Simulation summary

formula	space group	case	method	E_form [eV]
L10 TiGa	P4/mmm	neutral Ga vacancy, 32-site supercell, μ_Ga at the Ga-rich limit	PBEsol	2.6